Computed values

According to r²SCAN, an ErNi4P2(201) slab [No. 136] (no spin) has an E_surf of 1.8 J/m². At the r2SCAN+U level, the (110) surface of Lu3Fe5O12 [Ia-3d] shows an E_surf of 1.9 J/m². At the r²SCAN level, the (116) surface of Fe2GaB2 [I41/amd] shows an E_surf of 2.0 J/m². According to r²SCAN, a W2N3(11-23) slab [No. 193] has an E_surf of 2.5 J/m². At the r²SCAN level, a Ba4Cd4Ge19(411) slab [No. 217] (remark: may be polar) shows an E_surf of 0.7 J/m². At the r2SCAN+rVV10 level, a Sr4GeTe2(120) slab [No. 55] (remark: may be polar) shows an E_surf of 0.6 J/m². According to r2SCAN+rVV10, the (0001) surface of CaZnPbAs2 [R-3m] has an E_surf of 0.2 J/m². At the r²SCAN level, a Ti2Au2C(0001) slab [No. 166] shows an E_surf of 0.8 J/m². At the r²SCAN level, a BaTcO3(11-20) slab [No. 194] shows an E_surf of 1.2 J/m². At the r²SCAN level, a Nb7Pd14PtAu5(001) slab [No. 8] shows an E_surf of 0.8 J/m². At the r²SCAN level, a Sr4Zn4Ge19(111) slab [No. 217] (remark: may be polar) shows an E_surf of 0.8 J/m². According to r²SCAN, a Sc4Os3In(100) slab [No. 123] has an E_surf of 1.7 J/m². At the r²SCAN level, a BaSr2BiIBr2(102) slab [No. 123] shows an E_surf of 0.3 J/m². At the RPBE level, the (10-10) surface of NiIn3 [P-3m1] (no spin) shows an E_surf of 0.5 J/m². According to r²SCAN, a Cs3LiCu2Te2S(110) slab [No. 63] has an E_surf of 0.2 J/m². According to r²SCAN, a Mn11Ge8(100) slab [No. 62] has an E_surf of 1.2 J/m².